tetragonal MgHg2ZnSe4 (space group I-42m)
functional: PBEsol
shear modulus (Hill average): 16.72 GPa
Young's modulus (Hill average): 45.41 GPa
elastic constant C11: 67.63 GPa
elastic constant C12: 47.47 GPa
elastic constant C13: 46.65 GPa
elastic constant C33: 63.50 GPa

RaCrS2 (space group P4/nmm), (100) surface, 9.2 Å film
functional: PBEsol
work function: 3.13 eV

orthorhombic Nb5Ru6Pd (001) surface (space group Immm), 19.1 Å thin film
functional: r2SCAN+SOC
remark: doubtful: it includes the strain energy of another functional's geometry
surface energy: 2.60 J/m2

Ca3Zn (space group Pnma)
functional: PBEsol
formation energy: -0.10 eV/atom